Calculated properties

Sn2O3 [C2/m] (-1% biaxial strain in the (001) plane) was studied in GW (G₀W₀@PBEsol), where its theoretical smallest direct gap equals 2.845 eV.

Within DFT-PBEsol, CoSn4 [Ccce] is found to have a density of states within about 0.2 eV of the Fermi level of 0.403 states/eV per atom.

Mg3ZnSe4 [Cmmm] was studied in DFT-PBEsol, where its volume equals 19.8 Å³ per atom.

Within DFT-r2SCAN, Ag7TaO6 [R3] is found to have a volume of 15.8 Å³ per atom.